Calculated properties

r2SCAN on HSE06 geometries gives the Ca_Hf-W_Hf associate in m-HfO₂ (charge -2, spin 1, about C1 symmetry, nucleus: Ca with 7 O at 2.20 to 2.42 Å, part of the defect, 3.29 Å from the atom with the most spin) (remark: the isotropic part lacks core polarization) an isotropic ⁴³Ca hyperfine coupling a of -0.75 MHz and an anisotropic ⁴³Ca hyperfine constant b (A∥ = a + 2b) of -0.15 MHz. hybrid DFT (HSE06) predicts that the Ca_Al-Zn_Al associate in corundum (Al₂O₃) (charge -1, spin 1/2, about C1 symmetry, nucleus: Ca with 6 O at 2.08 to 2.34 Å, part of the defect, 4.11 Å from the atom with the most spin) (remark: the isotropic part lacks core polarization) has an isotropic ⁴³Ca hyperfine coupling a of -11.1 MHz and an anisotropic ⁴³Ca hyperfine constant b (A∥ = a + 2b) of -3.43 MHz. DD-PBE0 on HSE06 geometries predicts that the Ca_Ga-S_N associate in wurtzite GaN (#186) (charge +1, spin 1/2, about Cs symmetry, nucleus: Ca with 4 N at 2.18 to 2.53 Å and 1 S at 2.53 Å, part of the defect, 2.22 Å from the atom with the most spin) (remark: the isotropic part lacks core polarization) has an isotropic ⁴³Ca hyperfine coupling a of -6.26 MHz and an anisotropic ⁴³Ca hyperfine constant b (A∥ = a + 2b) of -7.87 MHz.